DFT-PBE predicts that Nb1 S2 Se2 W1 (space group P-6m2) (remark: doubtful: it includes the strain energy of another functional's geometry) has a formation energy of -0.82 eV per atom.

PET-OMat-S (machine-learned potential) gives Al2 Pt1 Ta1 (space group Pmc2_1) a formation energy of -0.46 eV per atom.

MACE-MPA-0+D3(BJ) (machine-learned potential) gives Na3SbO3 (space group I-43m) a formation energy of -1.77 eV per atom.

DFT-r2SCAN gives C6 Pb1 Si5 (space group P31m) (remark: doubtful: it includes the strain energy of another functional's geometry) a formation energy of -0.01 eV per atom.

AM05 gives TlInPb2I6 (space group Amm2) a formation energy of -0.66 eV per atom.

MACE-MPA-0+D3(BJ) (machine-learned potential) predicts that Hf1 O8 Si2 Ti1 (space group Immm) has a formation energy of -3.10 eV per atom.

DFT-PBEsol gives C2 Ni6 S1 Sc1 Te1 (space group Pm) a formation energy of -0.16 eV per atom.

PET-OMAD-S (machine-learned potential) gives Cd5 Pt5 Sr2 (space group Amm2) a formation energy of -0.47 eV per atom.

PET-OMAD-S (machine-learned potential) gives Sn3Ge9Si4 (space group P3m1) a formation energy of 0.07 eV per atom.

DFT (LDA) gives C1 N1 Nb1 Ta1 (space group Pmm2) (remark: doubtful: it includes the strain energy of another functional's geometry) a formation energy of -1.03 eV per atom.

DFT-PBEsol predicts that Cd2 Hg3 Mg1 O6 (space group Cm) has a formation energy of -0.87 eV per atom.

PET-OMat-S+D3(BJ) (machine-learned potential) predicts that Al1 P2 Sc1 (space group P3m1) has a formation energy of -0.68 eV per atom.

DFT-PBEsol gives Al1 B1 N2 (space group R3m) a formation energy of -1.07 eV per atom.

DFT-r2SCAN predicts that SnSi3 (space group P2/m) has a formation energy of 0.12 eV per atom.

DFT-PBE gives Al1 As1 In1 P1 (space group P3m1) a formation energy of -0.37 eV per atom.

DFT-PBE predicts that PdPt2Au2Ag (space group Amm2) (remark: doubtful: it includes the strain energy of another functional's geometry) has a formation energy of 0.02 eV per atom.

MACE-MPA-0+D3(BJ) (machine-learned potential) gives a sheet of S3 Se3 Sn2 Zr1 a formation energy of -0.69 eV per atom.

DFT-PBEsol predicts that Mo1 Ni1 Pt1 (space group Imm2) has a formation energy of -0.27 eV per atom.

DFT (LDA) gives a sheet of 4H-GaSe (thickness 1 layer) (remark: doubtful: it includes the strain energy of another functional's geometry) a formation energy of -0.50 eV per atom.

DFT-r2SCAN gives Pb6 S1 Se5 (space group P2/m) (remark: doubtful: it includes the strain energy of another functional's geometry) a formation energy of -0.68 eV per atom.

DFT-PBEsol predicts that InGaAlBSb4 (space group Cm) (remark: doubtful: it includes the strain energy of another functional's geometry) has a formation energy of 0.18 eV per atom.

WC predicts that rock-salt ZrC (space group Fm-3m) (remark: doubtful: it includes the strain energy of another functional's geometry) has a formation energy of -0.95 eV per atom. Experiment gives ZrC (Fm-3m) a formation enthalpy of -201.1 kJ/mol (298 K).

PET-MAD-S 1.6 (machine-learned potential) gives C8 Ge1 Si4 Sn3 (space group R3m) a formation energy of 0.29 eV per atom.

RPBE predicts that Ba3 Bi1 N1 (space group P6_3/mmc) has a formation energy of -0.70 eV per atom.

PBEsol+D3 gives ordered InTe0.5Se0.5 (space group R3m) (remark: doubtful: it includes the strain energy of another functional's geometry) a formation energy of -0.37 eV per atom.

PBE+D2 predicts that rock-salt ScN (space group Fm-3m) (remark: doubtful: it includes the strain energy of another functional's geometry) has a formation energy of -2.04 eV per atom. In experiments on ScN (Fm-3m), the formation enthalpy is -284.5 kJ/mol (single crystal, 298 K).

WC predicts that Co1 Ni1 Si4 (space group R-3m) (remark: doubtful: it includes the strain energy of another functional's geometry) has a formation energy of -0.50 eV per atom.

PBE+D3 gives As1 Br1 Zn2 (space group R3m) (remark: doubtful: it includes the strain energy of another functional's geometry) a formation energy of -0.37 eV per atom.

DFT-PBEsol predicts that CoSnO3 (space group R-3) has a formation energy of -1.22 eV per atom.

DFT (LDA) gives Cs1 F6 Ti1 Tl1 (space group P3m1) a formation energy of -3.20 eV per atom.

DFT-PBE gives Al1 C1 N3 Ta3 (space group Pmm2) a formation energy of -0.77 eV per atom.

DFT-PBE predicts that Ta1 W1 (space group Cmmm) has a formation energy of -0.06 eV per atom.